First-principles data

| Crystal | System | Functional | Remark | log10 of the ratio of the uptake rate on W(110) to that on SiO2 at 150 °C | log10 of the ratio of the uptake rate on W(110) to that on SiO2 at 250 °C | log10 of the ratio of the uptake rate on W(110) to that on SiO2 at 350 °C |
|---|---|---|---|---|---|---|
| bare W(110) versus amorphous SiO2 with 4.1 OH per nm² | initial uptake of (cyclopentadienyl)tris(dimethylamido)hafnium after the inhibitor trimethoxy(phenyl)silane (100 Pa; a layer with a one-molecule gap in each cell wherever it stays), precursor at 10 Pa | transition-state theory on r2SCAN+rVV10 (no better than guessing on published processes) | this method missed its lab check on sticking probabilities; first steps on ideal surfaces, not a film's selectivity; one patch of a glass that a learned potential made; the slab has a lower form; this approach missed its lab check on selectivity; uptake on W(110) may be too high | 0.0 | 0.0 | 0.0 |